Calculated properties

tetragonal LiCu2SbS4 [I-42m, no. 121], gap: HSE06, wavelength: 589, thickness: 500
functional: r2SCAN
theoretical Kane energy at the minimum direct band gap: 1.40 eV

orthorhombic MgCd2S3 [Cmc21, no. 36], gap: HSE06, wavelength: 450, thickness: 500
functional: r2SCAN
theoretical Kane energy at the minimum direct band gap: 8.80 eV

chalcopyrite MgSnAs2 [I-42d, no. 122], gap: G0W0, wavelength: 589, thickness: 500
functional: r²SCAN+rVV10
theoretical Kane energy at the minimum direct band gap: 3.87 eV

YAlSe3 [P21/c], gap: HSE06, wavelength: 589, thickness: 500
functional: r2SCAN
theoretical Kane energy at the minimum direct band gap: 0.00 eV

BaSiP2 [C2/c], gap: HSE06, wavelength: 589, thickness: 500
functional: r2SCAN
theoretical Kane energy at the minimum direct band gap: 0.00 eV

hexagonal BaSn3O4 [P-62c, no. 190], gap: G0W0, wavelength: 589, thickness: 500
functional: r²SCAN+rVV10
theoretical Kane energy at the minimum direct band gap: 2.65 eV

CdZnTe2 [I-42d], gap: HSE06, wavelength: 589, thickness: 500
functional: r2SCAN
theoretical Kane energy at the minimum direct band gap: 13.24 eV

triclinic TlAg15Ga16Se24S8 [P1, no. 1], gap: HSE06, wavelength: 589, thickness: 500
functional: r2SCAN
theoretical Kane energy at the minimum direct band gap: 0.33 eV

ScVO3 [Ibca], gap: HSE06, wavelength: 589, thickness: 500
functional: r²SCAN+U
theoretical Kane energy at the minimum direct band gap: 0.00 eV

MgMo2O4 [Fd-3m], gap: HSE06, wavelength: 589, thickness: 500
functional: r²SCAN+U
theoretical Kane energy at the minimum direct band gap: 0.01 eV

orthorhombic HfSnS3 [Pnma, no. 62], gap: HSE06, wavelength: 589, thickness: 500
functional: r²SCAN+rVV10
theoretical Kane energy at the minimum direct band gap: 0.08 eV

tetragonal MgBeSe2 [I-42d, no. 122], gap: HSE06, wavelength: 589, thickness: 500
functional: r2SCAN
theoretical Kane energy at the minimum direct band gap: 0.00 eV

MgAl2O4 spinel [Fd-3m], gap: HSE06, wavelength: 589, thickness: 500
functional: r2SCAN
theoretical Kane energy at the minimum direct band gap: 12.28 eV